Computed values

- scandium mononitride [Fm-3m], stretched along [110], otherwise unconstrained: r2SCAN (remark: past the first instability in r2SCAN) d(Sc–N) of the most stretched bond at tensile strain ε = 37.5% 2.735 Å